First-principles data

Compound  Symmetry  Case  Functional  Result  experiment
ScTi₂N  No. 65  -  GGA-PBEsol  formation energy -1.0 eV per atom  -
Ba₃HfTa₄O₁₅  No. 7  -  r2SCAN+rVV10  mean atomic volume 14 A^3/atom  -
Ta₂NbAu₂  No. 139  -  r2SCAN meta-GGA  ρ 16.05 g/cm^3; decomposition energy ΔEd (compound minus competing phases) -1 meV atom⁻¹; cohesion energy 5.97 eV per atom; Fermi-level density of states 0.63 per eV per atom  -
cuprite-type silver oxide  -  -  r2SCAN+rVV10  calculated bandgap 0.2 eV  band gap 1.2 eV (300 K)
CdAlAsSe  No. 160  carriers: holes  a thermal average over PBEsol's bands (fitted to HSE06's, with spin-orbit coupling)  conductivity effective mass of holes from the HSE06 band structure 0.504 m0  -
Hf₂Ni₃Si(213̄0) surface  No. 194  no spin  r2SCAN meta-GGA  electron work function 4.1 eV  -
Cu₈Al(301) surface  No. 139  -  the study of adsorption in BEEF-vdW (on RPBE's structures)  BEEF-vdW ensemble uncertainty in the S adsorption energy 0.14 eV  -
arsenic telluride (As₂Te₃)  No. 14  -  the study of doping limits (r2SCAN+rVV10, against HSE06's band edges)  n-type pinning energy below the CBM 0.11 eV  -
Mg₂₃Zn₈SnS₃₂  No. 111  -  a fit to the RPA's screening (on r2SCAN's bands)  inverse screening length 1.20 Å⁻¹  -
MnCdSb  No. 129  -  r2SCAN meta-GGA  magnetic moment per atom 0.0 Bohr magnetons per atom  -
LiRhGe  No. 129  -  r2SCAN meta-GGA  bulk modulus B0 63 GPa  -
LaZrSbO6  P312  -  HSE06 hybrid DFT  calculated bandgap 5.2 eV  -
BaAg₂SiS₄(001) surface  No. 23  -  r2SCAN meta-GGA  surface energy σ 0.4 J m-2  -
AgCo₂Te₄  No. 227  -  r2SCAN meta-GGA  formation energy -0.1 eV per atom  -
monoclinic HfO2  P21/c  Zr on Hf's site  the study of a defect in HSE06 (with r2SCAN's lattice and size correction)  donor level below the CBM (HSE06) 5.28 eV; defect acceptor ionization energy EA − EV calculated with HSE06 5.49 eV; HSE06 ionization energy of the deepest defect level, measured from the nearer band edge 0.44 eV  -
AlVO₃(1̄11) surface  No. 148  -  r2SCAN+U+rVV10  surface energy σ 1.8 J m-2  -